{"compound": "Ni2AuAlSb2", "space_group": "R3m, rhombohedral", "method": "MACE-MPA-0 (machine-learned potential)", "volume [Å³/atom]": 18.3}
{"compound": "ordered Hf0.5Zr0.5", "space_group": "P-3m1, trigonal", "method": "PBEsol", "remark": "doubtful", "volume [Å³/atom]": 21.8}
{"compound": "BeHgZnTe3", "space_group": "Cm", "system": "(010) surface, 8.5 Å film", "method": "HSE06@PBE", "theoretical band gap [eV]": 2.34}
{"compound": "NiCu2", "space_group": "C2/m, monoclinic", "method": "SevenNet-l3i5 (machine-learned potential)", "formation energy [eV/atom]": 0.00}
{"compound": "Hf2Ta3C5", "space_group": "Immm, orthorhombic", "system": "V_{Hf}^× center, 30-atom host supercell, chemical potentials taken from the elemental phases", "method": "PET-MAD-S 1.6 (machine-learned potential)", "formation energy [eV]": 6.42}
{"compound": "In2S3 (indium sulphide)", "space_group": "R-3, rhombohedral", "system": "(11-20) face, film thickness 9.7 Å", "method": "PBE+D3", "ionization potential [eV]": 6.34}
{"compound": "ZrSnS4", "space_group": "P2/m, monoclinic", "system": "free-standing 2D crystal, number of layers: 1", "method": "LDA", "electron affinity [eV]": 6.61}
{"compound": "ordered NiSb0.5As0.5", "space_group": "P-6m2, hexagonal", "system": "(11-20) face, film thickness 11.3 Å", "method": "PBEsol", "work function [eV]": 4.79}
{"compound": "ordered Mg0.25Cd0.5Zn0.25O", "space_group": "P3m1, trigonal", "system": "Li_{Cd} center (site 1 of 2), sublattice concentration 1/8", "method": "HSE06", "theoretical widest gap near the Fermi level [eV]": 1.644, "theoretical gap between filled and empty levels [eV]": 0.000}
{"compound": "InGa3N4", "space_group": "Pm", "system": "neutral Ga vacancy (site 3 of 3), 32-atom cell", "method": "PBE", "net spin moment of the cell [μB]": 3, "largest spin moment on one atom [μB]": 0.461}
{"compound": "Zr3CN2", "space_group": "I4/mmm, tetragonal", "system": "(001) face, film thickness 14.0 Å", "method": "PBE", "surface energy [J/m2]": 1.13}
{"compound": "rhombohedral Bi2Te3", "space_group": "R-3m", "system": "sheet, 2 layers", "method": "PBE+D3(BJ)", "electron affinity [eV]": 4.42, "experiment": "Bi2Te3 (R-3m): electron affinity = 5.2 eV"}
{"compound": "ordered In0.75Ga0.25Se", "space_group": "Cm, monoclinic", "method": "PBE+D4", "electron effective mass [m_e]": 0.07}
{"compound": "MnO (manganous oxide)", "system": "(110)-oriented film, thickness of about 9 Å, with substitution of the outermost Mn by Co", "method": "PBE", "work function [eV]": 4.11}
{"compound": "Ge2BiSbTe5", "space_group": "Cm, monoclinic", "system": "(010) face, film thickness 12.1 Å", "method": "r2SCAN", "electron affinity [eV]": 3.98}
{"compound": "BaSi2 (barium silicide)", "space_group": "P6/mmm, hexagonal", "system": "(11-20) face, film thickness 10.3 Å", "method": "PBE+D3", "work function [eV]": 3.13}